First-principles data

Compound	Space group	Method	ΔH_f [eV/atom]
cubic antiperovskite Sr3SnO	-	r2SCAN	-1.7
SrPd2Ag3	P6/mmm, #191	r2SCAN	-0.3
Mn2FeSi	F-43m, #216	r2SCAN	-0.2
Ti2Bi	I4/mmm	PBEsol	-0.2
CsSbTeO6	Imma	r2SCAN	-1.5
BaRh2Si2	P2_1/c, #14	r2SCAN	-1.0
Li3MgZn	R3m	r2SCAN	-0.1
MnCuGa	P63/mmc	r2SCAN+rVV10	-0.2
Ni5Zn2Sb	Cmmm, #65	r2SCAN	-0.1
Bi2Ir2O7 pyrochlore	-	r2SCAN	-1.1
Pd4Ga3Ge	R3, #146	revTPSS	-0.7
Mn3Fe4(PO4)6	P-1, #2	r2SCAN+U	-2.3
Ba2YGaTe5	Cmc2_1, #36	r2SCAN+rVV10	-1.6
ZrMo3N4	Pm-3m, #221	r2SCAN	-0.6
Sr4MnTi3O12	R-3m, #166	r2SCAN+U	-3.2
Sc3Ag4	I4/mmm, #139	r2SCAN	-0.2